Calculations on rhombohedral SmCsO₂ (R-3m) with DFT (r2SCAN) yield a density of states within about 0.2 eV of the Fermi level of 1.321 states/eV per atom, a mean Fermi velocity of 0.261 10⁵ m/s, a spin polarisation near the Fermi level of 100 % and a largest spin moment on one atom of 4.885 μB.